Crystal & Symmetry & Case & Theory & e²qQ/h for ¹¹B [MHz] & net spin within the atom's Voronoi cell [electrons] \\
\hline
BN & F-43m & C on B's site next to interstitial H, charge +1, spin 1/2, about C3v symmetry, nucleus: B with 4 N at 1.53 to 1.57 Å, 3.0 Å from the atom with the most spin, mean of 3 alike & r²SCAN on HSE06 geometries & -0.37 & -0.002 \\